SOGGA11-X predicts that Li2Be2PAs [P-6m2] has a theoretical energy gap of 3.45 eV.
DFT (PBEsol) predicts that NbNi [P4/nmm] has a lowest ω_opt(Γ) (< 0 if imaginary) of 161.7 1/cm.
WC predicts that NbAu2 [P6/mmm] has a ΔEf of -0.17 eV per atom.
DFT (PBEsol) predicts that Sr3LaFe4C4 [I4mm] has a compression modulus of 63 GPa.
r2SCAN meta-GGA gives MgPb2Br5Cl [Cm] a harmonic average of the effective mass of holes over crystal directions of 1.142 m0.
MACE-MPA-0 (machine-learned potential) predicts that MgCdZn5O7 [R3m] has a ΔEf of -1.66 eV per atom.
WC gives LuCu2 [Fd-3m] a ΔEf of -0.20 eV per atom.
r2SCAN meta-GGA predicts that Zn3CdAs4O14 [P1] has an average electron effective mass of 0.31 m0.
r2SCAN meta-GGA predicts that YZn2GaAl [Imm2] has a ρ_calc of 5.837 g/cm^3, an average nearest-neighbour interatomic distance of 2.583 angstrom, a unit-cell parameter a of 4.054 angstrom, a b of 4.072 angstrom, a cell parameter along the c axis of 10.90 angstrom and an avg. NN distance at the Y site (16 neighbors) of 3.256 angstrom.
r2SCAN meta-GGA predicts that ThCr2Si2-type SmIr2Si2 has a theoretical energy gap of 0.00 eV.
HSE06 hybrid DFT predicts that SrRhGe2Si [I4mm] has a theoretical energy gap of 0.00 eV.
DFT-LDA predicts that B5N4Sb [I-4] has a theoretical energy gap of 2.61 eV.